Simulation summary

## an O vacancy with added F near the interface of HfO2/SiO2 on Si(001) (model 2), 0.0 Å into the Si from interface 1, the upper (001) face of Si against SiO2
r²SCAN results
remark: one site in one model; not checked against measurements
E_bind (EF at Si VBM, relative to interstitial F at 6.6 Å depth in Si, positive = bound): 1.61 eV
F binding energy referenced to an interstitial site 6.6 Å inside the Si (Fermi level at the center of the Si bandgap, positive if favorable): 1.61 eV
BE vs. interstitial F at depth 6.6 Å in Si (EF at Si CB edge, positive = bound): 1.74 eV